Within DFT (r2SCAN), AlBN2 (C2/m) is found to have a calculated band gap of 3.52 eV. CaMnWO6 (P312) was studied in DFT-PBEsol, where its calculated band gap equals 1.69 eV. Within r²SCAN+rVV10+SOC, CaIn2Sb (P4/mmm) (pressurized to 3 GPa) is found to have a calculated band gap of 0.00 eV. Within r²SCAN-L, Br (C2/m) is found to have a calculated band gap of 0.51 eV. Ru2Pt7 (P-31m) was studied in HISS, where its calculated band gap equals 0.00 eV. CrPd9Ag2 (P4/mmm) (no spin) was studied in DFT-PBEsol, where its calculated band gap equals 0.00 eV. Within DFT (LDA), ordered SnS0.1Se0.1Te0.8 (C2/m) (using the Pb10SSeTe8 cell parameters) is found to have a calculated band gap of 0.00 eV. Ta6Te (C2/c) was studied in hybrid DFT (HSE06), where its calculated band gap equals 0.00 eV. Within DFT-PBEsol, ordered Ge0.5Si3.5C (Imm2) ([010], [001] shear strain component = +1.5%) is found to have a calculated band gap of 0.00 eV. Ge6Si5C3 (Cm) (pressurized to 8 GPa) was studied in LAK (remark: doubtful: so small a gap may close between the k-points), where its calculated band gap equals 0.05 eV. Within DFT-PBEsol, LiCd2InSe4 (I-42m) is found to have a calculated band gap of 1.11 eV. Within DFT (r2SCAN), Ca2MgTe3 (Immm) is found to have a calculated band gap of 2.14 eV.